Relaxed structures from a DFT study of Al on Si's site near the interface of SiO2 on the polar faces of 4H-SiC

They can include metastable forms and reference structures, such as a clean host or a free molecule. Learned potentials proposed many of the starting structures, and made any amorphous part.

A periodic cell (AlC182H16O126Si239, net moment 1 μB), relaxed in HSE06:
564
Lattice="10.6704 11.089 0 -11.524 11.089 0 -0.8096 0.6209 25.9901" pbc="T T T"
C 4.058 4.634 0.514
C 3.632 15.722 0.514
C -7.93 7.624 0.642
C 3.166 7.625 0.638
C 0.968 5.3 0.734
C -4.943 6.863 0.715
C 6.153 6.863 0.715
C -2.826 9.032 0.713
C 8.271 9.032 0.713
C -3.561 12.136 0.745
C 7.535 12.136 0.744
C -6.589 12.722 0.659
C 4.508 12.721 0.658
C 0.542 16.389 0.736
C 1.886 2.38 0.773
C -1.084 3.052 0.803
C -1.914 6.068 0.815
C 0.181 8.29 0.816
C -5.793 9.817 0.793
C 5.304 9.817 0.792
C -8.78 10.561 0.773
C 2.317 10.561 0.772
C -0.674 11.203 0.781
C 10.423 11.203 0.78
C 1.459 13.47 0.775
C -1.511 14.141 0.805
C -4.493 14.979 0.791
C 6.604 14.979 0.791
C -2.341 17.157 0.817
C -0.245 19.379 0.818
Si 2.75 5.852 1.18
Si -7.897 13.986 1.243
Si 3.2 13.986 1.243
Si 2.324 16.94 1.181
Si -6.223 8.086 1.344
Si 4.874 8.086 1.342
Si -4.065 10.327 1.283
Si 7.032 10.327 1.282
Si -5.79 16.218 1.303
Si 5.307 16.218 1.304
Si 0.606 3.579 1.397
Si -2.362 4.32 1.401
Si -0.228 6.585 1.446
Si -3.245 7.322 1.358
Si 1.893 8.819 1.354
Si -1.118 9.5 1.388
Si -7.064 11.043 1.372
Si 4.033 11.043 1.372
Si -10.066 11.75 1.393
Si 1.031 11.751 1.394
Si -4.928 13.265 1.363
Si 6.168 13.264 1.363
Si 0.179 14.669 1.399
Si -2.788 15.409 1.402
Si -0.654 17.674 1.448
Si -3.672 18.411 1.358
Si 1.467 19.908 1.356
Si -1.544 20.589 1.388
Si -1.892 12.455 1.511
Si 9.204 12.454 1.51
C 2.749 5.842 3.131
C 2.322 16.931 3.132
C -3.224 7.319 3.24
C -6.222 8.072 3.225
C 4.875 8.073 3.224
C 1.903 8.805 3.24
C -4.065 10.313 3.2
C 7.032 10.313 3.199
C -7.064 11.036 3.25
C 4.033 11.036 3.249
C -4.932 13.24 3.246
C 6.165 13.24 3.246
C -7.905 13.986 3.169
C 3.192 13.987 3.17
C -5.799 16.2 3.203
C 5.298 16.2 3.203
C -3.65 18.408 3.241
C 1.476 19.894 3.242
C 0.617 3.608 3.272
C -2.364 4.357 3.271
C -0.224 6.571 3.297
C -1.1 9.521 3.267
C -10.057 11.756 3.271
C 1.04 11.757 3.271
C -1.924 12.477 3.344
C 9.173 12.477 3.342
C 0.191 14.698 3.275
C -2.79 15.446 3.273
C -0.65 17.66 3.299
C -1.527 20.61 3.268
Si 2.34 4.125 3.826
Si 4.445 6.342 3.828
Si -4.508 8.572 3.84
Si 6.589 8.572 3.84
Si -6.217 14.476 3.848
Si 4.88 14.476 3.849
Si 1.913 15.214 3.828
Si 4.019 17.43 3.828
Si 0.209 1.895 3.927
Si -0.654 4.844 3.897
Si -3.662 5.595 3.858
Si 1.495 7.072 3.855
Si -1.518 7.804 3.893
Si -7.493 9.307 3.871
Si 3.604 9.307 3.871
Si 0.616 10.026 3.886
Si -2.374 10.75 3.905
Si 8.723 10.75 3.906
Si -5.355 11.518 3.867
Si 5.742 11.518 3.868
Si -8.341 12.268 3.862
Si 2.757 12.268 3.863
Si -0.218 12.984 3.929
Si -3.228 13.722 3.897
Si 7.869 13.722 3.896
Si -1.081 15.933 3.899
Si -4.089 16.684 3.859
Si 1.069 18.161 3.857
Si -1.945 18.893 3.894
Si 0.189 21.115 3.887
C 2.341 4.125 5.734
C -3.658 5.596 5.748
C 4.45 6.344 5.73
C 1.491 7.073 5.748
C -4.51 8.566 5.738
C 6.587 8.566 5.738
C -6.214 14.47 5.747
C 4.883 14.47 5.747
C 1.914 15.214 5.738
C -4.085 16.686 5.75
C 4.024 17.433 5.73
C 0.199 1.896 5.799
C -0.657 4.849 5.773
C -1.516 7.807 5.772
C -7.493 9.304 5.764
C 3.605 9.304 5.762
C 0.618 10.03 5.777
C -2.377 10.755 5.784
C 8.721 10.754 5.784
C -5.357 11.506 5.758
C 5.741 11.505 5.758
C -8.343 12.262 5.763
C 2.755 12.262 5.763
C -0.228 12.986 5.801
C -3.23 13.721 5.775
C 7.867 13.721 5.774
C -1.084 15.938 5.776
C 1.065 18.162 5.751
C -1.942 18.896 5.775
C 0.191 21.118 5.78
Si 0.638 3.628 6.381
Si -2.372 4.361 6.373
Si 2.76 5.843 6.382
Si -0.218 6.578 6.37
Si -3.236 7.327 6.362
Si -6.215 8.067 6.371
Si 4.882 8.067 6.373
Si 1.905 8.798 6.389
Si -1.089 9.531 6.4
Si -4.085 10.277 6.397
Si 7.012 10.277 6.4
Si -7.063 11.026 6.392
Si 4.035 11.025 6.394
Si -10.045 11.757 6.406
Si 1.054 11.757 6.405
Si -1.948 12.484 6.388
Si 9.15 12.484 6.388
Si -4.942 13.226 6.379
Si 6.156 13.226 6.379
Si -7.914 13.981 6.388
Si 3.184 13.981 6.389
Si 0.211 14.717 6.383
Si -2.8 15.45 6.373
Si -5.799 16.201 6.361
Si 5.3 16.2 6.361
Si 2.334 16.933 6.384
Si -0.645 17.668 6.372
Si -3.663 18.418 6.364
Si 1.478 19.887 6.392
Si -1.517 20.62 6.403
C -2.368 4.358 8.249
C -0.214 6.582 8.243
C -3.238 7.334 8.236
C -5.801 16.202 8.243
C 5.297 16.202 8.242
C -0.64 17.672 8.248
C -3.666 18.424 8.239
C 0.643 3.628 8.257
C 2.756 5.84 8.275
C -6.213 8.065 8.265
C 4.883 8.065 8.266
C -9.192 8.797 8.281
C 1.904 8.798 8.276
C -1.089 9.536 8.281
C -4.086 10.28 8.287
C 7.012 10.281 8.289
C -7.065 11.021 8.287
C 4.034 11.021 8.288
C -10.047 11.759 8.294
C 1.051 11.76 8.293
C -1.949 12.481 8.26
C 9.149 12.48 8.257
C -4.946 13.215 8.26
C 6.151 13.216 8.258
C -7.913 13.974 8.285
C 3.185 13.975 8.286
C 0.216 14.718 8.261
C -2.796 15.447 8.252
C 2.331 16.931 8.281
C -1.516 20.625 8.287
Si -1.059 3.105 8.848
Si -1.937 6.116 8.822
Si -1.486 14.196 8.848
Si -4.538 14.946 8.832
Si 6.563 14.948 8.833
Si -2.364 17.206 8.818
Si 1.049 5.346 8.907
Si -4.935 6.832 8.887
Si -7.91 7.566 8.916
Si 3.183 7.565 8.911
Si 0.196 8.301 8.898
Si -2.803 9.046 8.901
Si -5.791 9.784 8.921
Si 5.308 9.784 8.928
Si -8.768 10.523 8.917
Si 2.331 10.522 8.915
Si -11.764 11.267 8.911
Si -0.665 11.266 8.907
Si -3.652 12.006 8.915
Si 7.446 12.01 8.917
Si -6.645 12.74 8.939
Si 4.455 12.74 8.941
Si -9.617 13.49 8.924
Si 1.483 13.49 8.925
Si -7.494 15.697 8.915
Si 3.606 15.697 8.917
Si 0.625 16.436 8.911
Si -5.365 17.921 8.888
Si -0.231 19.391 8.903
Si -3.231 20.138 8.909
C -1.046 3.092 10.706
C -1.938 6.121 10.667
C -1.473 14.181 10.713
C -4.545 14.935 10.682
C 6.554 14.939 10.681
C -2.359 17.206 10.667
C 1.047 5.34 10.813
C -4.934 6.832 10.781
C -7.906 7.567 10.82
C 3.183 7.564 10.806
C 0.189 8.294 10.785
C -2.805 9.045 10.793
C -5.791 9.784 10.824
C 5.31 9.782 10.83
C -8.772 10.524 10.803
C 2.327 10.522 10.801
C -11.768 11.273 10.8
C -0.669 11.273 10.796
C -3.647 12.01 10.823
C 7.451 12.016 10.818
C -9.618 13.498 10.828
C 1.48 13.498 10.829
C -7.49 15.696 10.819
C 3.61 15.697 10.821
C 0.625 16.43 10.819
C -5.364 17.917 10.784
C -0.235 19.383 10.792
C -3.233 20.135 10.804
C -6.646 12.738 10.867
C 4.452 12.739 10.866
Si -2.367 4.354 11.087
Si -2.802 15.448 11.081
Si -5.327 5.094 11.385
Si 2.757 5.842 11.446
Si -0.261 6.56 11.391
Si -3.217 7.298 11.383
Si -9.202 8.799 11.418
Si 1.892 8.796 11.412
Si -1.087 9.54 11.39
Si -4.08 10.278 11.437
Si -10.055 11.765 11.407
Si 1.045 11.762 11.405
Si -4.921 13.249 11.447
Si 6.179 13.256 11.447
Si -5.758 16.18 11.382
Si -0.684 17.65 11.395
Si -3.652 18.392 11.377
Si -1.514 20.631 11.399
Si -1.514 1.427 11.457
Si 0.6 3.621 11.455
Si -6.198 8.06 11.462
Si 4.887 8.058 11.469
Si 7.019 10.289 11.461
Si -7.078 10.997 11.48
Si 4.023 10.996 11.48
Si -1.938 12.509 11.452
Si -7.927 13.989 11.498
Si 3.175 13.989 11.499
Si 0.178 14.709 11.457
Si 2.339 16.932 11.451
C -2.36 4.34 12.809
C -2.764 15.394 12.806
C -5.282 5.087 13.263
C 2.767 5.84 13.347
C -0.29 6.529 13.29
C -3.199 7.268 13.276
C -9.219 8.795 13.291
C 1.862 8.792 13.284
C -1.086 9.554 13.257
C -4.08 10.277 13.324
C 7.043 10.348 13.323
C -10.048 11.768 13.263
C 1.049 11.763 13.261
C -5.71 16.157 13.259
C -0.704 17.607 13.294
C -3.517 18.24 13.255
C -1.506 20.65 13.264
C -1.506 1.461 13.432
C 0.56 3.625 13.405
C 4.847 8.015 13.363
C -6.18 8.056 13.402
C -7.079 10.978 13.402
C 4.021 10.976 13.398
C -1.938 12.53 13.425
C -4.904 13.259 13.377
C 6.191 13.284 13.374
C 0.14 14.709 13.408
C 2.36 16.945 13.354
C -7.945 14.007 13.458
C 3.155 14.009 13.46
Si -0.906 4.792 13.838
Si -3.46 5.436 13.785
Si -1.504 7.81 13.838
Si -1.325 15.872 13.845
Si -3.898 16.485 13.805
Si -2.741 2.884 13.868
Si -6.54 6.3 13.919
Si 4.533 6.29 13.904
Si 1.415 7.065 13.886
Si -10.478 10.049 13.883
Si 0.612 10.042 13.878
Si -2.371 10.766 13.924
Si 8.728 10.786 13.942
Si -3.169 13.942 13.872
Si 1.005 18.161 13.895
Si -1.895 18.918 13.874
Si 0.225 1.876 13.992
Si 2.237 4.191 14.037
Si -4.434 8.523 13.955
Si -7.543 9.214 14.033
Si 3.544 9.202 14.015
Si -5.357 11.513 13.964
Si 5.75 11.534 13.955
Si -8.365 12.234 13.96
Si 2.737 12.23 13.958
Si -0.2 12.954 13.991
Si -6.181 14.494 13.955
Si 4.921 14.511 13.955
Si 1.823 15.283 14.041
Al 6.597 8.574 14.087
C -2.38 4.41 15.125
C -2.808 15.466 15.122
H 1.26 7.135 15.335
H 0.838 18.226 15.341
O -6.305 6.164 15.547
O 4.787 6.152 15.532
O -1.56 7.94 15.468
O -10.418 10.216 15.525
O 0.666 10.21 15.522
O -1.9 19.046 15.494
O -4.106 8.559 15.585
O -7.773 8.936 15.65
O 3.328 8.936 15.637
O -2.363 10.509 15.553
O 8.779 10.515 15.57
O -5.458 11.538 15.58
O 5.634 11.556 15.573
O -8.569 12.118 15.59
O 2.524 12.112 15.587
O 0 12.741 15.65
O -6.005 14.715 15.581
O 5.084 14.724 15.585
O 0.432 1.66 15.651
O 1.988 4.483 15.654
O 1.562 15.577 15.655
O 7.093 8.505 15.75
Si -2.61 8.999 16.119
H -2.396 4.451 16.21
Si -9.994 11.635 16.218
Si 1.102 11.625 16.214
H -2.836 15.512 16.206
Si -2.957 20.096 16.176
Si -6.341 16.001 16.505
Si 4.756 16.006 16.515
H -0.703 1.765 17.079
Si 2.402 5.135 17.086
O 2.458 6.749 17.079
Si -8.025 8.248 17.113
Si 3.088 8.246 17.101
Si -5.304 11.845 17.144
Si 5.794 11.863 17.135
H -1.125 12.853 17.089
Si 1.971 16.226 17.092
O 2.014 17.84 17.088
O -4.07 12.867 17.323
O 7.026 12.886 17.32
O -7.644 15.652 17.391
O 3.45 15.662 17.399
O -5.254 16.364 17.636
O -4.831 5.278 17.652
O -2.345 8.945 17.685
O -6.634 12.562 17.741
O 4.461 12.577 17.733
O -2.62 20.064 17.738
O -6.57 8.196 17.797
O 4.547 8.202 17.78
O -9.876 11.492 17.818
O 1.226 11.485 17.814
O -1.077 1.558 17.944
O -5.034 10.413 17.86
O 6.07 10.436 17.854
O -1.506 12.64 17.949
O 2.084 9.09 18.049
O -9.023 9.097 18.063
O 1.512 4.598 18.324
O 1.08 15.678 18.325
Si -2.915 13.253 18.385
Si 8.184 13.254 18.383
O -2.38 3.787 18.513
O -2.806 14.875 18.503
Si -5.523 9.077 18.639
Si 5.605 9.083 18.611
O -2.151 6.485 18.709
O -2.551 17.575 18.71
Si -2.709 7.991 18.931
Si -9.622 10.321 18.938
Si 1.489 10.311 18.929
Si -3.083 19.093 18.937
O -4.319 8.079 19.038
O -4.696 19.193 18.991
Si -6.972 13.317 19.139
Si 4.124 13.313 19.139
Si -5.225 5.044 19.247
Si -5.645 16.136 19.232
O -8.533 13.704 19.274
O 2.562 13.696 19.279
O -6.044 14.586 19.412
O 5.045 14.584 19.424
Si -2.405 5.079 19.487
Si -2.824 16.171 19.479
Si 1.887 3.721 19.647
Si 1.458 14.802 19.65
H -6.271 5.948 19.715
O 0.084 10.015 19.659
H -6.691 17.041 19.698
O -0.352 21.111 19.673
O -3.348 12.561 19.782
O 7.755 12.554 19.778
O -6.23 9.566 19.991
O 4.898 9.554 19.974
O -3.881 5.236 20.13
O 2.533 10.643 20.142
O -4.303 16.332 20.114
O 0.53 3.02 20.183
O -8.581 10.666 20.152
O 0.103 14.1 20.188
O -2.046 8.6 20.256
O 4.541 12.249 20.27
O -6.562 12.262 20.282
O -2.463 19.666 20.302
O -1.743 15.938 20.649
O -1.316 4.858 20.651
Si -7.036 10.776 20.666
Si 4.082 10.757 20.651
Si -1 9.691 20.812
Si -1.425 20.777 20.833
O 2.438 4.665 20.873
O 2.008 15.751 20.872
Si -0.511 3.604 21.289
O -1.844 10.98 21.302
O 9.249 10.977 21.316
Si -2.845 12.256 21.279
Si 8.253 12.256 21.278
Si -0.939 14.688 21.292
O -1.547 2.462 21.734
O -1.975 13.548 21.74
O 1.058 6.701 21.766
O 0.632 17.789 21.77
O -0.242 9.013 22.073
O -0.651 20.112 22.093
Si 1.659 5.249 22.175
O -6.577 10.692 22.219
O 4.535 10.677 22.206
O -4.168 12.026 22.206
O 6.928 12.033 22.205
Si 1.231 16.336 22.175
O 0.419 4.22 22.485
O -0.009 15.307 22.486
Si 0.197 7.636 22.767
Si -0.225 18.724 22.774
Si -5.469 11.534 23.065
Si 5.629 11.529 23.059
O -1.121 6.79 23.225
O -1.546 17.88 23.227
O 2.537 5.499 23.511
O 2.113 16.579 23.51
O -6.293 12.665 23.843
O 4.792 12.651 23.836
O -2.265 4.463 24.129
O 1.147 7.923 24.051
O -2.692 15.552 24.131
O 0.725 18.998 24.061
O -7.407 14.79 24.243
O 3.702 14.789 24.246
O -1.344 2.033 24.339
O -6.021 5.997 24.328
O -7.163 8.188 24.29
O 3.933 8.187 24.288
O -4.423 8.251 24.306
O -4.931 10.655 24.297
O 6.17 10.656 24.294
O -1.765 13.124 24.342
O -6.449 17.085 24.328
O -4.85 19.339 24.306
O -8.722 10.114 24.352
O 2.38 10.12 24.353
O -2.387 10.381 24.36
O -11.098 11.257 24.355
O -0.001 11.253 24.355
O -8.89 12.668 24.384
O 2.2 12.675 24.386
O -2.811 21.467 24.362
Si -1.504 5.877 24.493
Si -1.931 16.967 24.495
Si -7.845 16.265 24.618
Si 3.255 16.262 24.617
Si -5.781 7.518 24.839
Si 5.315 7.517 24.839
Si -8.658 8.562 24.784
Si 2.438 8.566 24.779
Si -3.784 9.679 24.849
Si 7.314 9.677 24.849
Si -7.44 13.293 24.763
Si 3.657 13.291 24.762
Si -9.598 11.324 24.922
Si 1.499 11.326 24.922
Si -1.465 11.632 24.909
Si 9.631 11.631 24.909
Si -2.302 3.123 25.07
Si -2.726 14.213 25.072
O -0.098 5.666 25.313
O -0.526 16.752 25.316
O -2.541 6.765 25.374
O -4.075 13.234 25.361
O 7.017 13.236 25.359
O -2.967 17.855 25.376
H 0.994 3.009 25.669
H -0.648 8.866 25.712
H -6.632 10.448 25.691
H 4.465 10.449 25.69
H 0.566 14.1 25.671
H -5.272 15.587 25.687
H 5.823 15.587 25.687
H -1.074 19.954 25.714
